TlAgSe in Pnma; HSE06 with spin–orbit coupling; conductivity-to-relaxation-time ratio (undoped, a direction, 600 K): 0.00068 ×10¹⁸ per Ω m s; conductivity-to-relaxation-time ratio (undoped, a direction, 900 K): 0.031 ×10¹⁸ per Ω m s; intrinsic b-axis conductivity normalised by the relaxation time τ at 600 K: 0.00068 ×10¹⁸ per Ω m s; intrinsic b-axis conductivity normalised by the relaxation time τ at 900 K: 0.034 ×10¹⁸ per Ω m s; intrinsic c-axis conductivity per unit relaxation time (σ_c/τ) at T = 600 K: 0.00045 ×10¹⁸ per Ω m s; intrinsic c-axis conductivity per unit relaxation time (σ_c/τ) at T = 900 K: 0.023 ×10¹⁸ per Ω m s
HgCd2Te2Se in #36; HSE06 with spin–orbit coupling; conductivity-to-relaxation-time ratio (undoped, a direction, 600 K): 0.0015 ×10¹⁸ per Ω m s; conductivity-to-relaxation-time ratio (undoped, a direction, 900 K): 0.033 ×10¹⁸ per Ω m s; intrinsic b-axis conductivity normalised by the relaxation time τ at 600 K: 0.0016 ×10¹⁸ per Ω m s; intrinsic b-axis conductivity normalised by the relaxation time τ at 900 K: 0.036 ×10¹⁸ per Ω m s; intrinsic c-axis conductivity per unit relaxation time (σ_c/τ) at T = 600 K: 0.0018 ×10¹⁸ per Ω m s; intrinsic c-axis conductivity per unit relaxation time (σ_c/τ) at T = 900 K: 0.040 ×10¹⁸ per Ω m s
LaAs2P3 in P21/m; r2SCAN with spin–orbit coupling (remark: The undoped crystal's own electrons and holes change the coefficient by 10 μV/K or more up to 10²⁰ per cm³ at 300 K, up to 10²⁰ at 600 K and up to 10²⁰ at 900 K, and the second set's often at heavier doping and lower temperature too. Those values, of which some even have their sign reversed, hang on the overlap, and on giving electrons and holes the same relaxation time. r2SCAN can close a real gap. HSE06 gives these bands a gap of 0.09 eV); undoped σ/τ along the least conducting axis at 300 K: 2.1 ×10¹⁸ per Ω m s; undoped σ/τ along the least conducting axis at 600 K: 3.5 ×10¹⁸ per Ω m s; undoped σ/τ along the least conducting axis at 900 K: 4.9 ×10¹⁸ per Ω m s
Bi2Cu2O2SeS in #99; r2SCAN with spin–orbit coupling (remark: The undoped crystal's own electrons and holes change the coefficient by 10 μV/K or more up to 10¹⁸ per cm³ at 300 K, up to 10¹⁹ at 600 K and up to 10²⁰ at 900 K, and the second set's often at heavier doping and lower temperature too. Those values, of which some even have their sign reversed, hang on the gap, and on giving electrons and holes the same relaxation time. r2SCAN usually makes a gap too narrow. HSE06 gives these bands a gap of 0.82 eV); intrinsic σ/τ at 300 K: 0.0060 ×10¹⁸ per Ω m s; intrinsic σ/τ at 600 K: 0.37 ×10¹⁸ per Ω m s; intrinsic σ/τ at 900 K: 1.8 ×10¹⁸ per Ω m s
Ag2CdGeTe4 in #82; HSE06 with spin–orbit coupling; conductivity-to-relaxation-time ratio (undoped, a direction, 600 K): 0.0065 ×10¹⁸ per Ω m s; conductivity-to-relaxation-time ratio (undoped, a direction, 900 K): 0.095 ×10¹⁸ per Ω m s; intrinsic c-axis conductivity per unit relaxation time (σ_c/τ) at T = 600 K: 0.0064 ×10¹⁸ per Ω m s; intrinsic c-axis conductivity per unit relaxation time (σ_c/τ) at T = 900 K: 0.085 ×10¹⁸ per Ω m s
monoclinic Ag2Te; r2SCAN with spin–orbit coupling (remark: The undoped crystal's own electrons and holes change the coefficient by 10 μV/K or more up to 10²⁰ per cm³ at 300 K, up to 10²⁰ at 600 K and up to 10²⁰ at 900 K, and the second set's often at heavier doping and lower temperature too. Those values hang on the overlap, and on giving electrons and holes the same relaxation time. r2SCAN can close a real gap. HSE06 gives these bands a gap of 0.03 eV); intrinsic σ/τ at 300 K: 3.2 ×10¹⁸ per Ω m s; intrinsic σ/τ at 600 K: 5.9 ×10¹⁸ per Ω m s; intrinsic σ/τ at 900 K: 9.1 ×10¹⁸ per Ω m s
In3AlN4 in #8; r2SCAN with spin–orbit coupling (remark: The undoped crystal's own electrons and holes change the coefficient by 10 μV/K or more up to 10¹⁹ per cm³ at 900 K, and the second set's often at heavier doping and lower temperature too. Those values, of which some even have their sign reversed, hang on the gap, and on giving electrons and holes the same relaxation time. r2SCAN usually makes a gap too narrow. HSE06 gives these bands a gap of 1.42 eV); intrinsic σ/τ at 600 K: 0.0042 ×10¹⁸ per Ω m s; intrinsic σ/τ at 900 K: 0.087 ×10¹⁸ per Ω m s
Na2AuAs in #63; r2SCAN with spin–orbit coupling (remark: The undoped crystal's own electrons and holes change the coefficient by 10 μV/K or more up to 10¹⁹ per cm³ at 600 K and up to 10¹⁹ at 900 K, and the second set's often at heavier doping and lower temperature too. Those values, of which some even have their sign reversed, hang on the gap, and on giving electrons and holes the same relaxation time. r2SCAN usually makes a gap too narrow. HSE06 gives these bands a gap of 0.69 eV); conductivity-to-relaxation-time ratio (undoped, a direction, 300 K): 0.00020 ×10¹⁸ per Ω m s; conductivity-to-relaxation-time ratio (undoped, a direction, 600 K): 0.043 ×10¹⁸ per Ω m s; conductivity-to-relaxation-time ratio (undoped, a direction, 900 K): 0.30 ×10¹⁸ per Ω m s; intrinsic b-axis conductivity normalised by the relaxation time τ at 300 K: 0.00017 ×10¹⁸ per Ω m s; intrinsic b-axis conductivity normalised by the relaxation time τ at 600 K: 0.038 ×10¹⁸ per Ω m s; intrinsic b-axis conductivity normalised by the relaxation time τ at 900 K: 0.30 ×10¹⁸ per Ω m s